We ran binary-encounter-Bethe (BEB) theory on Hartree-Fock orbitals with an ωB97M-V threshold on gaseous CdH (name: cadmium monohydride) (remark: this method missed its lab check) and found that its total electron ionization (EI) cross-section maximum is 5.12 Å².
When a free-standing (001) slab of polar orthorhombic (Pca21) ZrO2 with 6 cation layers (Ps ∥ c, 1×2, 2 OH⁻ added on the face the polarization points toward and 2 H⁺ on the opposite face, 1 La for Zr with 1 F for O per 53 Å² cell, dopants in the middle of the film) is calculated with LDA on r²SCAN+rVV10 geometries (remark: not checked against measurements; includes a rearrangement of a face; sensitive to the arrangement of H; its sign can depend on which middle layer the dopants took), the change in vacuum-level discontinuity on dopant incorporation (surface with positive polarization charge minus surface with negative polarization charge) is -1.03 eV.
We ran r²SCAN+rVV10 on a surface Hf atom (bonded to 6 O, and to F of the adsorbate; 1.2 Å below the adsorbate-free surface's top heavy atom) beside intact adsorbed BF3 on HfO2(001) (monoclinic, clean surface) (coverage = 0.95/nm2) (remark: the surface is metastable, as it has a lower form; partly dissociated, with a bond stretched by over 18%; at best metastable, as a reacted form is lower; a bond of the surface opens) and found that its distance from Hf to its nearest bonded O neighbour is 1.99 Å, its length of the longest hafnium–oxygen bond is 2.29 Å and its length of the Hf-F bond to the adsorbed species is 2.29 Å.
We ran DFT-r2SCAN on an O atom (bonded to 1 In and 3 Zn; 2.82 Å from the defect) at interstitial H (charge -1; as H on metal; nearest metals In at 1.8 Å, In at 2.0 Å, Zn at 2.9 Å, Zn at 3.1 Å and In at 3.4 Å) in amorphous In-Zn mixed oxide with a molar In-to-Zn ratio of 2:1 (remark: such values missed their lab check; a learned potential made the glass; usually not the lowest form at this charge) and found that its oxygen-17 quadrupolar coupling C_Q is 1.74 MHz and its η (EFG) is 0.86.
When the wet chemical oxidation of the Si-Ge bond in SiGe (cluster model Si(GeH3)(OH)2-GeH3) by HO2⁻ in water (1 M etchant, +4 explicit H2O, multi-step oxidation) is calculated with PBE0-D3(BJ)/SMD//B3LYP-D4 (remark: this method missed its lab check; the change with temperature is unreliable; ωB97M-V's barriers for Ge and SiGe are far above those from measured etch rates), the log10(k_Eyring/s⁻¹) per bond at 80 °C with 1 mol/L etchant is 6.0.
We ran DD-r²SCAN on a pair made of hydrogen at an interstitial site and cadmium on the gallium site (H_{i}–Cd_{Ga}) in zincblende gallium phosphide (F-43m) (most stable configuration of each charge state) (remark: not checked against measurements) and found that its V_rel (q = 0) is 17.6 Å3, its slope of the defect formation energy versus biaxial strain in the (001) plane (tensile positive) for charge state 0 is -114 meV/%, its strain derivative of the defect formation energy for uniaxial stress along [110] (tensile strain positive), charge state 0, minimum over defect orientations is -58 meV/% and its dE_f/dε for uniaxial stress ∥ [110] (ε > 0 in tension, q = 0, max. over orientations) is -54 meV/%.
When single C atom on free-standing 1L h-BN with a four-atom vacancy of one N plus its three first neighbours is calculated with r²SCAN+rVV10 (remark: barely checked against measurements), the atomic binding energy at the strongest binding site (free-atom reference, exothermic positive) is 10.44 eV and the energy relative to an adatom on the pristine sheet, at its deepest site is -9.38 eV.
We ran HSE06 ΔSCF on r²SCAN geometries on a pair made of cadmium on the gallium site and boron on the gallium site (CdGa–BGa) in wurtzite gallium nitride (P6_3mc) (charge -1, atom: Cd with 4 N at 2.19 to 2.21 Å, part of the defect) (remark: such values missed their lab check, which had only other elements) and found that its ΔE_B(Cd 3d) relative to Cd_Ga (q = -1) is 0.09 eV.
We ran DFT-PBEsol on polar orthorhombic (Pca21) Hf0.5Zr0.5O2 with Ba on 3.12% of the cation sites and compensating vacancies on 1.56% of the O sites ((001) film at -3% biaxial strain, one quasi-random Zr16Hf15BaO63 cell, uniform polarization reversal with oxygen crossing the cation planes, through Pbcm) (remark: the same calculation in r2SCAN+rVV10 missed its lab check; real films switch at far lower fields) and found that its E_c (intrinsic, max. path slope, forward) is 17.1 MV/cm and its homogeneous-switching coercive field from the path's steepest slope, backward is 19.4 MV/cm.
When manganese at an interstitial site (Mn_{i}) in tantalum diboride (P6/mmm) is calculated with RPBE on r²SCAN geometries (remark: not checked against measurements; it pushes an atom of B off its site), the heat of solution of Mn from bulk manganese is 4.92 eV.
We ran r²SCAN with a full core hole on an O atom (neighbours Ga at 1.98 Å (which has 6 O), In at 2.12 Å (5 O), In at 2.12 Å (5 O), Ga at 2.34 Å (5 O)) in amorphous In-Ga oxide (In:Ga = 1:2) (defect-free, quenched sample 2, 1 eV broadening, energy scale calibrated to ZnO's measured peak) (remark: such values missed their lab check; a learned potential made the glass) and found that its leading-edge position of the O K-edge XAS at σ_abs = 0.25 Mb is 531.39 eV, its centre of gravity of the oxygen K-edge X-ray absorption spectrum over 528–548 eV is 538.69 eV, its E_peak (O K-edge XAS, peak 1 of 3) is 532.5 eV, its hν at the 2nd of 3 O K-edge absorption maxima is 534.8 eV and its position of the 3rd of 3 oxygen K-edge X-ray absorption peaks is 539.7 eV.
We ran r²SCAN+rVV10 on the reaction N-Zr(C5H5)(NH2)(NMe2)* + NH3 → N-Zr(C5H5)(NH2)2* + HNMe2 (co-reactant's ligand exchange; following N-H* + ZrCp(NMe2)3 → N-Zr(C5H5)(NMe2)2* + HNMe2 and then N-Zr(C5H5)(NMe2)2* + NH3 → N-Zr(C5H5)(NH2)(NMe2)* + HNMe2; the grafted Zr is bonded to one NH of the surface) on (0001)-oriented beta-Si3N4 with surface concentrations of 6.0 NH2/nm2 and 6.0 NH/nm2 (1.50 nm² supercell) and found that its zero-point correction to the barrier height measured from the adsorbed reactants is -0.10 eV, its ΔZPE‡ relative to the separated reactants is -0.03 eV, its vibrational zero-point contribution to the adsorption energy ΔE_ads in the pre-reaction complex is 0.08 eV and its zero-point contribution to the reaction energy, with reactants and products each at infinite separation is 0.03 eV.
We ran HSE06 on r²SCAN geometries on an O atom (bonded to 1 Ga and 3 Zn; 2.83 Å from the defect) at an O vacancy holding two H (charge 0; as two H on metals; the missing O was bonded to 1 Ga and 3 Zn; nearest metals Ga at 1.6 Å, Zn at 2.1 Å, Zn at 2.2 Å, Zn at 3.0 Å and Zn at 3.5 Å) in amorphous Ga-Zn mixed oxide with a molar Ga-to-Zn ratio of 1:5 (remark: such values missed their lab check; a learned potential made the glass; includes a lasting rearrangement of the glass) and found that its oxygen-17 quadrupolar coupling C_Q is 3.39 MHz.
We ran ωB97M-V/SMD//B3LYP-D4 on the intermediate in the aqueous cleavage of the Ge-Ge bond of GeH2(OH)-GeH3 (a cluster model of germanium) by HF2⁻ with NH4⁺ (3 further explicit waters, etchant at 1 mol/L, its parts already together, direct path with no adduct; at this point: with the bond broken and a new group on the center) and found that its central Ge atomic charge (IAO) is 1.24 e, its IAO charge q(Ge) of the leaving atom is -0.36 e and its Ge-F Wiberg bond order (new bond) is 0.56.
When an O atom (bonded to 4 In; 3.87 Å from the defect) at interstitial H (charge -1; as a hydroxyl; nearest metals In at 2.6 Å, In at 2.7 Å, In at 2.8 Å, In at 3.5 Å and In at 3.6 Å) in non-crystalline In2O3 is calculated with LAK on r²SCAN geometries (remark: such values missed their lab check; a learned potential made the glass; the structure isn't a minimum in HSE06; it may ionize in a larger cell; metals trap two of the electrons, and in HSE06 such forms are almost never as stable as charge +1; includes a lasting rearrangement of the glass), the oxygen-17 quadrupolar coupling C_Q is 2.11 MHz.
When a surface O atom (bonded to H and 2 Al, and to Al of the adsorbate; level with the adsorbate-free surface's top heavy atom) beside the adsorbed product of the step O-AlMeCl* + O3 → O-AlCl(CH2-OOOH)* (earlier: AlMe2Cl monomer binds at O-H and loses Me as CH4) on hydroxylated α-Al2O3(0001), with 15.3 bridging OH per nm² (coverage 0.73 per nm²) is calculated with r²SCAN ΔSCF on r²SCAN+rVV10 geometries (remark: its lab check passed, but had no case like this; the product may have lower forms), the E_B(O 1s) (adsorbate-free surface E_vac = 0, calibrated to one experimental line) is 536.67 eV, the ΔBE(O 1s) vs. the substrate peak is 2.43 eV, the initial-state O 1s chemical shift referenced to the substrate signal is 1.76 eV and the final-state relaxation term in BE(O 1s) − BE(substrate O 1s) is 0.67 eV.
We ran PBEsol ΔSCF on r²SCAN+rVV10 geometries on a C atom (in C9H15Pt; bonded to H, 2 C and Pt; one of 2 alike) of the adsorbed product of the step Pt(MeCp)Me3 → C9H15Pt* + H* (Pt(MeCp)Me3 dissociates at a C-H bond of the ring's methyl) on bare Ir(111) (coverage 0.98 per nm²) (remark: not checked against measurements; the product may have lower forms) and found that its core-level C 1s binding-energy shift (relative to C bonded to H, 2 C and Pt in gaseous Pt(MeCp)Me3, C-C 1.43 Å, C-Pt 2.33 Å, after adding the adsorbate-free surface's work function) is 0.28 eV.
We ran RPBE on rescaled r²SCAN geometries on the F-O pair (F off-centre on a vacant Si site and O off-centre on a vacant Ni site) in nickel monosilicide (Pnma) (MnP type structure, 96-site supercell, 4.47 Å apart, on lattice sites 4.04 Å apart, sharing no host neighbours, F beside 3 Ni, O beside 3 Si) (remark: not checked against measurements; may include binding to the vacancies beside the guests; the interaction reaches far, so further shells and periodic images may matter) and found that its binding energy (positive for attraction) is -0.096 eV.
When the etch step (*Ge)2(*GeH)Si(OH) + HF(g) + H2O(g) → (*Ge)(*GeH)SiF(OH) + *GeH + H2O(g) (HF breaking the Si-Ge back bond, with H2O as the proton's relay) on slab of Si0.5Ge0.5(100) with OH and H bonded to the Si and Ge atoms of each dimer, respectively, on alternating sides of the row (Si center, neighbors before reaction O (1.66 Å), Ge (2.39 Å), Ge (2.39 Å) and Ge (2.46 Å), scission of the 2.39 Å bond, 1.22 nm² cell) is calculated with RPBE//r²SCAN+rVV10 (remark: not checked against measurements; one random arrangement of the alloy), the total binding energy of the two coadsorbed reactants relative to the free molecules and surface (negative if bound) is -0.56 eV, the ΔE (separated reactants → separated products) is -0.13 eV, the ΔE on going from isolated reactants to isolated products at the preferred site among those tested is -0.35 eV and the final-state energy relative to the separated reactants (products still adsorbed) is -0.33 eV.
We ran DFT-r2SCAN on In/Gd co-substituted wurtzite AlN with cation-site fractions of 8.33% In and 8.33% Gd (fully relaxed, single Al40In4Gd4N48 SQS) (remark: the same calculation in r2SCAN+rVV10 missed its lab check) and found that its kt2 (electromechanical coupling) is 6.3 %.
When a wurtzite-type Al0.67Sc0.33N(0001) capacitor with Ti-terminated TiN(111) electrodes at zero bias (8 cation planes thick, ordered alloy with zigzag chains of the rarer cation, rock-salt TiN strained to fit the film, abrupt single-domain model, polarized from bottom to top, with one added H atom in the layer of cation plane 2 from the bottom, one per 55 Å², neutral cell, planes counted from the interface that the polarization points away from) is calculated with r²SCAN+rVV10 (remark: not checked against measurements; the electrode is strained by up to 5.6%), the cation ⟨q_Bader⟩ in cation layer 1 is 2.13 e, the cation ⟨q_Bader⟩ in cation layer 2 is 2.23 e, the cation ⟨q_Bader⟩ in cation layer 3 is 2.23 e, the cation ⟨q_Bader⟩ in cation layer 4 is 2.22 e, the cation ⟨q_Bader⟩ in cation layer 5 is 2.23 e and the cation ⟨q_Bader⟩ in cation layer 6 is 2.23 e.
When Zn on Hf's site near the interface of amorphous HfO2 on amorphous InGa3Zn2O8 (1.3 Å into the amorphous HfO2 from interface 2, at a site bonded to 6 O) is calculated with HISS (remark: one site in one model; a metastable level in HSE06; involves a charge at which the stack's own anions bond to each other; not converged with the cell's size; a broken-symmetry spin state; the same calculation in HSE06 missed its lab check), the trap energy E_T − E_V for the +2/+1 transition, with respect to the a-InGa3Zn2O8 valence band is 3.43 eV.
When the band of the symmetric C-H stretch of CH3 bonded to Al (the lower in wavenumber of 2 such; one mode per cell) at the reacting site before the step AlMe2* → AlMe* + Me* (earlier: AlMe3 monomer dissociates at its bond to Me) on bare amorphous-InGaZnO4 surface (cell area 1.2 nm²) is calculated with DFT-PBEsol (remark: not checked against measurements; one small patch, and a learned potential made the glass), the infrared band strength per cell for out-of-plane polarisation is 4.2 km/mol.
We ran LAK on r²SCAN geometries on an In atom (bonded to 5 O; 3.15 Å from the defect) at interstitial H (charge -1; as a hydroxyl; nearest metals Ga at 2.4 Å, In at 2.6 Å, Ga at 2.6 Å, Ga at 2.9 Å and In at 3.2 Å) in amorphous In-Ga mixed oxide with a molar In-to-Ga ratio of 1:5 (remark: such values missed their lab check, which had only other elements; a learned potential made the glass; metals trap two of the electrons, and in HSE06 such forms are almost never as stable as charge +1; includes a lasting rearrangement of the glass) and found that its indium-115 quadrupolar coupling C_Q is 312 MHz.